DFT results

Task: estimate the r²SCAN result for AgUF6 (space group #132).
Answer: bulk modulus 39 GPa

Q: What does r2SCAN+U give for interstitial Ga in Na2SrMnV2O8 (space group P21/c) (remark: with the framework broken)?
A: The binding energy of one added Ga atom is -2.61 eV.

Q: What does r²SCAN give for ZrTaP (space group #62)?
A: The density is 9.90 g/cm³, the energy above competing phases is -62 meV/atom, the cohesive energy is 6.78 eV/atom and the states at Fermi level is 0.45 per eV per atom.

In the lab, Mg2V2O7 (P-1) shows a density of 3.26 g/cm³ (triclinic, calculated from unit cell, X-ray).
Task: estimate the r²SCAN result for triclinic magnesium pyrovanadate.
Answer: density 3.28 g/cm³, energy above competing phases 9 meV/atom and cohesive energy 5.74 eV/atom

Q: What does HSEsol give for InAl2Sb3 (space group Cc)?
A: The volume is 30.3 Å³ per atom.

Task: estimate the GGA-PBEsol result for Y4Ge3 (space group #220).
Answer: volume 23.8 Å³ per atom

Q: What does r2SCAN+rVV10 give for Ba3As4 (space group #43)?
A: The net magnetic moment is 0.00 μB per atom.

Q: What does the study of doping limits (r2SCAN, against HSE06's band edges) give for AgCu2NbSe4 (space group #111)?
A: The n-type doping limit below the conduction-band bottom is 0.53 eV and the p-type doping limit above the valence-band top is -0.17 eV.

Task: estimate the r2SCAN+rVV10 result for LaInSe3 (space group #62).
Answer: shear modulus 35.2 GPa and Young's modulus 90.8 GPa

Task: estimate the r2SCAN+rVV10 result for a (11-24)-oriented surface of YNi2Ga (space group #194) (treated as non-magnetic).
Answer: surface energy 1.83 J/m²

Task: estimate the r²SCAN result for CsCaCo4P4 (space group #123).
Answer: elongation of the equilibrium shape 1, flatness of the equilibrium shape 2.855, share of the equilibrium shape on its main form of face 55 %, mean surface energy of the equilibrium shape 0.65 J/m², formation energy of a 5 nm particle -0.582 eV per atom and sphericity of the equilibrium shape 0.77

Task: estimate the r²SCAN result for ZrFeAl (space group Amm2).
Answer: density 5.96 g/cm³, energy above competing phases 9 meV/atom, cohesive energy 5.05 eV/atom and states at Fermi level 0.64 per eV per atom